First-principles data

## (110)-oriented γ-TiCu surface, thickness t = 6.6 Å
PBE results
average nearest-neighbour interatomic distance: 2.559 angstrom
film thickness measured between the outermost atomic centers: 4.377 angstrom
separation of the closest pair of atoms: 2.539 angstrom

## (11-20)-oriented ferroelectric lithium tantalate surface, thickness t = 10.4 Å
PBE results
average nearest-neighbour interatomic distance: 1.901 angstrom
film thickness measured between the outermost atomic centers: 9.815 angstrom
separation of the closest pair of atoms: 1.797 angstrom

## (001)-oriented tetragonal PbWS4 surface (I4_1/a), thickness t = 7.8 Å
PBEsol results
average nearest-neighbour interatomic distance: 2.301 angstrom
film thickness measured between the outermost atomic centers: 6.380 angstrom
separation of the closest pair of atoms: 2.179 angstrom

## (110)-oriented rock-salt barium telluride surface (Fm-3m), thickness t = 9.8 Å
PBEsol results
average nearest-neighbour interatomic distance: 3.357 angstrom
film thickness measured between the outermost atomic centers: 7.349 angstrom
separation of the closest pair of atoms: 3.336 angstrom